CuAgCdGeTe4 (C2) by ωB97X (remark: doubtful: it includes the strain energy of another functional's geometry) -> energy of mixing from Cu2CdGeTe4 and Ag2CdGeTe4 in the I-42m structure 0.996 meV/atom